Simulation summary

Within GGA-PBE, As6CoTe2 [#189] is found to have an energy of formation of 0.24 eV per atom.
Within rev-vdW-DF2, TaNb2MoCo8 [P-4m2] (remark: doubtful: it includes the strain energy of another functional's geometry) is found to have an energy of formation of -0.16 eV per atom.
Al2S2Se [P-3m1] was studied in LDA (remark: doubtful: it includes the strain energy of another functional's geometry), where its energy of formation equals -0.85 eV per atom.
Within r²SCAN, Cd2Hg3S3Te3Zn [#8] is found to have an energy of formation of -0.40 eV per atom.
Within PET-MAD-S 1.6 (machine-learned potential), C2Ge2HfSi3 [#156] is found to have an energy of formation of 0.16 eV per atom.
Within LDA, β-Ga2O3 (remark: doubtful: it includes the strain energy of another functional's geometry) is found to have an energy of formation of -2.20 eV per atom. In the lab, it shows a formation enthalpy of -1083.5 kJ/mol, or -2.2459 eV/atom (298 K).
Within GGA-PBEsol, C7GeSi8 [#6] (remark: doubtful: it includes the strain energy of another functional's geometry) is found to have an energy of formation of -0.01 eV per atom.
Pt2NCl [P-4m2] was studied in GGA-PBEsol, where its energy of formation equals 0.28 eV per atom.